With r²SCAN, we obtain for a neutral zinc vacancy defect (site 1 of 7) in magnesium zinc oxide MgZn7O8 (Cm) (pure-element reservoirs, 32-atom supercell) a defect formation energy of 6.10 eV.
With HSE06, we obtain for a neutral interstitial nitrogen atom in Ir-Cu-Al compound Ir3CuAl4 (P4/mmm) (pure-element reservoirs, 32-atom supercell) (remark: doubtful: it includes the strain energy of another functional's geometry) a defect formation energy of 0.65 eV.
With r2SCAN+SOC, we obtain for a neutral Cu-on-Zn antisite (site 3 of 3) in Cu6Zn6In (C2/m) (26-atom cell, from the pure elements) (remark: doubtful: it includes the strain energy of another functional's geometry) a defect formation energy of 0.23 eV.
Calculations on neutral antisite phosphorus on the copper sublattice (site 2 of 2) in yttrium copper phosphide Y2Cu2P3 (P-1) (pure-element reservoirs, 28-atom supercell) with SOGGA (remark: doubtful: it includes the strain energy of another functional's geometry) yield a defect formation energy of 2.01 eV.
With r²SCAN, we obtain for a neutral Al vacancy in Co7Al (Fm-3m) (32-atom cell, Al-rich) a defect formation energy of 2.65 eV.
Calculations on a neutral tellurium vacancy defect (next to 2 Cd and 2 Zn) in cadmium zinc telluride CdZn2Te3 (C2221) (pure-element reservoirs, 24-atom supercell) with PBEsol yield a defect formation energy of 2.51 eV.
With r²SCAN, we obtain for a neutral carbon vacancy defect (site 2 of 4) in hafnium zirconium carbide Hf2Zr5C7 (R-3m) (pure-element reservoirs, 42-atom supercell) a defect formation energy of 1.14 eV.
Calculations on a neutral germanium vacancy defect (site 2 of 3) in calcium platinum nickel germanide Ca2Pt3NiGe4 (P-4m2) (pure-element reservoirs, 30-atom supercell) with PBEsol (remark: doubtful) yield a defect formation energy of 1.33 eV.
Calculations on a neutral palladium vacancy defect (next to 6 Ni and 6 Pd) in Pd-Ni compound Pd3Ni2 (C2/c) (Pd-rich environment, 30 atoms per supercell) with r²SCAN yield a defect formation energy of 1.28 eV.
With r²SCAN, we obtain for a neutral strontium vacancy defect (site 2 of 2) in strontium calcium lead selenide Sr2CaPbSe4 (P2/m) (pure-element reservoirs, 32-atom supercell) a defect formation energy of 7.01 eV.
With MACE-MPA-0 (machine-learned potential), we obtain for neutral antisite titanium on the tantalum sublattice (site 1 of 3) in tantalum titanium vanadium carbide Ta3TiV2C6 (P3m1) (pure-element reservoirs, 48-atom supercell) a defect formation energy of -0.75 eV.
Calculations on a neutral Al-on-Ga antisite (site 2 of 3) in Ga2AlP3 (P-4m2) (48-atom cell, from the pure elements) with HSE06 (remark: doubtful: it includes the strain energy of another functional's geometry) yield a defect formation energy of -0.45 eV.
Calculations on a neutral chromium vacancy defect (site 3 of 3) in chromium sulfide Cr5S8 (C2/m) (Cr-rich environment, 26 atoms per supercell) with r²SCAN (remark: not the ground state; doubtful: it includes the strain energy of another functional's geometry) yield a defect formation energy of 3.23 eV.
Calculations on neutral antisite copper on the nickel sublattice in Co-Ni-Cu-Al compound Co2NiCuAl4 (Amm2) (pure-element reservoirs, 32-atom supercell) with MACE-MPA-0 (machine-learned potential) yield a defect formation energy of 0.92 eV.
Calculations on a neutral scandium vacancy defect (site 3 of 3) in scandium aluminum nitride ScAlN2 (Cm) (pure-element reservoirs, 36-atom supercell) with SCAN (remark: doubtful: it includes the strain energy of another functional's geometry) yield a defect formation energy of 9.08 eV.
With GAM, we obtain for a neutral silicon vacancy defect in barium copper silicide BaCu2Si (R-3m) (pure-element reservoirs, 32-atom supercell) (remark: doubtful: it includes the strain energy of another functional's geometry) a defect formation energy of 2.17 eV.
With PBEsol, we obtain for a neutral Ge vacancy (site 3 of 3) in La2Pd4Ge3As (P4mm) (30-atom cell, from the pure elements) a defect formation energy of 2.22 eV.
With r²SCAN, we obtain for a neutral selenium vacancy defect (next to 1 Pt and 2 Sn) in a sheet of titanium tin platinum selenide TiSn2Pt2Se10 (pure-element reservoirs, 30-atom supercell) a defect formation energy of 1.84 eV.
Calculations on neutral antisite magnesium on the zinc sublattice (site 2 of 2) in magnesium zinc oxide MgZn2O3 (Pmn21) (pure-element reservoirs, 48-atom supercell) with LDA (remark: doubtful: it includes the strain energy of another functional's geometry) yield a defect formation energy of -2.12 eV.
Calculations on neutral antisite sulfur on the selenium sublattice (site 2 of 2) in Ir1 La4 S1 Se2 (P2/m) (pure-element reservoirs, 32-atom supercell) with PET-MAD-S 1.6 (machine-learned potential) yield a defect formation energy of -0.16 eV.
Calculations on a neutral tantalum vacancy defect (6-fold site) in tantalum tungsten nitride Ta2WN3 (P3) (pure-element reservoirs, 36-atom supercell) with vdW-DF3-opt1 (remark: doubtful: it includes the strain energy of another functional's geometry) yield a defect formation energy of 0.29 eV.
Calculations on a neutral Ni vacancy in VRuCoNi (Pmmm) (32-atom cell, from the pure elements) with r²SCAN (remark: doubtful) yield a defect formation energy of 2.26 eV.
Calculations on a neutral phosphorus vacancy defect (site 3 of 4) in Al5 P4 Sb1 (Cm) (pure-element reservoirs, 50-atom supercell) with LDA (remark: doubtful: it includes the strain energy of another functional's geometry) yield a defect formation energy of 4.18 eV.
Calculations on a neutral Hf-on-Ti antisite in HfTiN2 (R3m) (28-atom cell, from the pure elements) with r²SCAN yield a defect formation energy of 0.02 eV.